| compound | space group | case | method | remark | result |
|---|---|---|---|---|---|
| gaseous Ph⁻ | - | singlet, anion of: phenyl radical | ωB97X-D3(BJ) | - | zero-point energy 2.333 eV |
| beta-Si3N4 | - | nearest-neighbor C_Si–O_N pair, charge -2, C1 symmetry, local vibrational mode: the 2nd highest of 2 found about its light atoms, in a phonon gap | DFT-r2SCAN | may lie within the host's longitudinal optical band | fraction of the mode's kinetic energy localized on the defect's C atom 0.24; modal KE fraction (N neighbour, 1.46 Å from defect C) 0.15; modal KE fraction (N neighbour, 1.47 Å from defect C) 0.11; mode kinetic energy fraction on the larger contributor of 2 nearby Si atoms 0.09; normalised kinetic energy distribution (KED) weight of the Si atom contributing less to the mode out of 2 nearby 0.09; kinetic energy distribution (KED) fraction for one nitrogen atom in the vicinity of the defect 0.06 |
| Si0.5Ge0.5(100)-(2×1) with H-capped dimers (one H per dimer atom) and adsorbed TiCl4 | - | coverage 0.82 per nm², intact | RPA@PBEsol//r2SCAN+rVV10 | not checked against measurements; one random arrangement of the alloy | E_ads (negative for stable adsorption) -0.34 eV |
| otherwise clean Si(001)-2×1 | - | reaction SiHCl* → SiCl* + H* (decomposition of an adsorbed fragment; the group's H moves to a surface Si atom that is bonded to its site) bridging neighbouring atoms of two dimers in one row (Si and Si), 2.36 nm² cell | transition-state theory on rev-vdW-DF2//r2SCAN+rVV10 | r2SCAN+rVV10 missed its lab check on barriers; a spin crossing wasn't calculated; a state with two lone dangling bonds may have a lower, spin-polarized form | log10 k (k in s⁻¹) at 400 °C 9.3; log10 k (k in s⁻¹) at 600 °C 10.2; log10 k (k in s⁻¹) at 800 °C 10.8; log10 k (k in s⁻¹) at 1000 °C 11.2 |
| Co(iPr-amd)2 adsorbed on Co(0001) | - | iPr-amd: N,N'-diisopropylacetamidinate | rev-vdW-DF2 | this method missed its lab check | adsorption energy (negative values indicate binding) -3.02 eV; formation energy ΔE_f with respect to solid cobalt and gaseous CH4, NH3 and H2 12.24 eV |
| (La, Nb):ZrO2, antipolar orthorhombic Pbca, La/(all cations) = 6.25%, Nb/(all cations) = 6.25% | - | stress-free, one quasi-random Zr28La2Nb2O64 cell | r2SCAN+rVV10 | not checked against measurements | energy above the polar orthorhombic phase (Pca2_1) -12.7 meV per formula unit |
| the gas-phase dissociative electron attachment e⁻ + AsOI2 → AsOI + I⁻ | - | - | ωB97M-V//ωB97X-D3(BJ) | not checked against measurements | thermochemical threshold E_th(0 K) -2.61 eV |
| gas-phase electron-impact dissociative ionization NiF2 + e⁻ → F⁺ + NiF + 2e⁻ | - | - | B2GP-PLYP-D3(BJ)//ωB97X-D3(BJ) | not checked against measurements | thermochemical threshold E_th(0 K) 22.06 eV |
| SiF3CH3 adsorbed on Si-terminated hexagonal MoSi2(10-11) | - | - | optB88-vdW//rev-vdW-DF2 | the same calculation in rev-vdW-DF2 missed its lab check on binding energies | Gibbs adsorption energy within the harmonic approximation at 200 °C and 10 Pa 0.73 eV; Gibbs adsorption energy within the harmonic approximation at 300 °C and 10 Pa 0.95 eV; Gibbs adsorption energy within the harmonic approximation at 400 °C and 10 Pa 1.17 eV |
| Sn–O bond-breaking reaction with two HF in aqueous etching of SnO2, modeled by the Sn(OH)3-OSn(OH)3 cluster | - | 3 further explicit waters, etchant at 1 mol/L, its parts already together, a path on which the metal first binds the new group | PBE0-D3(BJ)/SMD//B3LYP-D4 | this method missed its lab check; the change with temperature is unreliable; the metal has fewer neighbors than in many solids, so may react far more easily than its film; the metal may hold too few waters; ωB97M-V's barriers on metals are below measured ones; forms with a further bridge, which can be much lower, were left out | log10 of the Eyring rate constant per bond (s⁻¹) at 80 °C and 1 M preassociated etchant 3.4 |
| PF3 on the Al/Ir-terminated (110) surface of IrAl | - | - | optB88-vdW//rev-vdW-DF2 | the same calculation in rev-vdW-DF2 missed its lab check | adsorption energy (negative values indicate binding) -1.92 eV; energy of formation from HF(g), PH3(g) and H2(g) -3.46 eV |
| gas-phase dissociative electron attachment e⁻ + SnMe(OMe)2 → SnMe(OMe)⁻ + OCH3 | - | - | ωB97M-V//ωB97X-D3(BJ) | not checked against measurements | thermochemical threshold E_th(0 K) 1.10 eV |
| low-density a-InGaZnO4 model with ρ = 4.75 g·cm⁻³ | - | O atom (bonded to 1 In and 2 Ga at 1.81 to 2.07 Å), defect-free, quenched sample 4 | HSE06 on r2SCAN geometries | such values missed their lab check; a learned potential made the glass | NQCC C_Q for ¹⁷O 6.25 MHz |
| the gas-phase dissociative electron attachment e⁻ + Sn(NMe2) → Sn + NMe2⁻ | - | - | ωB97M-V//ωB97X-D3(BJ) | not checked against measurements; an atom's spin-orbit lowering may be too small | thermochemical threshold E_th(0 K) 2.00 eV |
| zinc-blende InAs | F-43m | Ti on In's site, with the pure elements as reservoirs | DFT-HSE06 | a hybrid suits this metal reservoir poorly; not checked against measurements | formation energy (E_F = E_g/2) -0.20 eV; defect charge state q (E_F at midgap) 1 e; ΔE_f(q = +1) with the Fermi energy at the VBM -0.41 eV; ΔE_f(q = 0) with the Fermi energy at the VBM -0.12 eV |
| one Cr adatom on free-standing monolayer 1H-MoS2 with a 21.8° pentagon-heptagon tilt boundary containing Mo-Mo bonds | - | where it lands, in a periodic sheet of 120 atoms | HSE06+rVV10 on r2SCAN+rVV10 geometries | the cell has a second, opposite boundary | highest occupied eigenvalue aligned to the electrostatic vacuum potential on the atom's side -5.72 eV; lowest unoccupied level relative to vacuum on the atom side -5.01 eV |
| aqueous equilibrium [TiO2Cl(OH)]²⁻ + Cl⁻ + H⁺ ⇌ [TiOCl2(OH)2]²⁻ | - | - | LC-ωPBE-D3(BJ)/SMD//B3LYP-D4 with no outer waters and a literature proton hydration energy | not checked against measurements, and ωB97M-V/SMD's mean absolute error on binding constants is 8.1 log units | decadic logarithm of K_eq at 25 °C 18.6 |
| gas-phase reaction TaF5 → TaF4 + F | - | - | PBE0-D3(BJ) | - | reaction enthalpy Δ_rH at T = 298 K 565.1 kJ mol⁻¹; molar reaction entropy at 298 K, 1 bar 149 J/(mol K) |
| alpha-Al2O3 | R-3c | Cd on Al's site, net spin 1 μB at charge 0 and 0 μB at charge -1 | DFT-HSE06 | the carrier changes its orbital on the way; such barriers missed their lab check, and real ones can be far lower | Marcus hole-capture barrier, q = -1 0.05 eV |
| rutile-phase TiO2 in which, per 16 formula units, Ta occupies 4 of the Ti sites and 1 Ti site is left empty | - | lowest arrangement found, stress-free, space group F222, the ideal rutile cell's axes a ≤ b | r2SCAN+rVV10 | not checked against measurements; the rutile cell can't hold a distortion that may lower it | lattice constant a 4.642 Å; unit cell parameter b 4.642 Å; lattice constant c 2.969 Å; volume per f.u. 31.98 Å3; largest deviation of α, β or γ from 90° 0.4 deg |
| ordered In0.75Al0.25As | No. 215 | Mo_i, an ordered alloy | r2SCAN+rVV10 | this charge state isn't settled | nearest-neighbour distance d_NN of Mo (neighbour: As), charge +1 2.66 Å |
| neutral Ni atom interacting with a neutral Tc atom in vacuum | - | lowest electronic state found | scalar-relativistic r2SCAN | - | ΔE from the lowest to the next-lowest electronic configuration found at R = 0.8 Å 0.73 eV; ΔE from the lowest to the next-lowest electronic configuration found at R = 0.9 Å 0.38 eV; ΔE from the lowest to the next-lowest electronic configuration found at R = 1 Å 0.05 eV; ΔE from the lowest to the next-lowest electronic configuration found at R = 1.1 Å 0.10 eV; ΔE from the lowest to the next-lowest electronic configuration found at R = 1.2 Å 0.01 eV; ΔE from the lowest to the next-lowest electronic configuration found at R = 1.3 Å 0.25 eV |
| wurtzite AlN | P63mc | Ge on Al's site, charge +1, atom: Al with 4 N at 1.87 to 1.92 Å, 3.1 Å from the defect | PBEsol ΔSCF on r2SCAN geometries | such values missed their lab check, which had only other elements | ΔBE(Al 2p) vs. defect-free bulk 0.55 eV |
| gaseous SiF2(NEtMe) | - | name: (ethylmethylamido)difluorosilicon | binary-encounter-Bethe (BEB) theory on Hartree-Fock orbitals with an ωB97M-V threshold | not checked against measurements | Maxwellian EII rate coefficient at kT_e = 2 eV 3e-16 m³/s; Maxwellian EII rate coefficient at kT_e = 3 eV 2.1e-15 m³/s; Maxwellian EII rate coefficient at kT_e = 5 eV 1.4e-14 m³/s; Maxwellian EII rate coefficient at kT_e = 10 eV 8e-14 m³/s |